Simulation summary

## YbCuGe (P63/mmc)
PET-OMat-S (machine-learned potential) results
remark: doubtful: it relaxed to a cell whose proportions differ from the given one's by over 8%
formation energy: -0.67 eV/atom

## W₄HfSe₅Te₅ (#156)
PET-OMAD-S (machine-learned potential) results
remark: doubtful: it includes the strain energy of another functional's geometry
formation energy: -0.22 eV/atom